| Crystal | Symmetry | System | Method | Remark | Result |
|---|---|---|---|---|---|
| VCo2Si3 | #160 | (11-20) facet, 5.6 Å film | DFT-LDA | - | N(E) within ~0.2 eV of E_F 0.775 states/eV per atom |
| YbNi2P2 | #139 | (1 0 0) facet, 7.7 Å film | DFT (PBEsol) | - | N(E) within ~0.2 eV of E_F 1.151 states/eV per atom |
| ZrNb2CrC4 | R3m | (11-20) surface, 6.3 Å film | r2SCAN meta-GGA | doubtful | N(E) within ~0.2 eV of E_F 0.333 states/eV per atom; spin polarization near the Fermi level -20.81 %; largest atomic spin magnetic moment 2.092 μ_B |
| TiCo | #63 | (0 0 1) facet, 7.9 Å film | vdW-DF3-opt1 | - | N(E) within ~0.2 eV of E_F 0.895 states/eV per atom |
| Hf4CuZn3 | #123 | (1 1 0) facet, 4.6 Å film | r2SCAN meta-GGA | doubtful | N(E) within ~0.2 eV of E_F 0.858 states/eV per atom |
| Ca2PdAu | #225 | - | DFT (PBEsol) | - | N(E) within ~0.2 eV of E_F 0.467 states/eV per atom; Fermi velocity averaged over the Fermi surface 6.876 10⁵ m/s |
| Nb4InTe4Se4 | #216 | (0 0 1) facet, 16.5 Å film | DFT (PBEsol) | - | N(E) within ~0.2 eV of E_F 0.505 states/eV per atom |
| NiHfAs2 | - | (100)-oriented film, about 10 Å thick (on the ordered crystal's own axes), with Bi for the outermost As | MS-B86bl | - | N(E) within ~0.2 eV of E_F 0.642 states/eV per atom |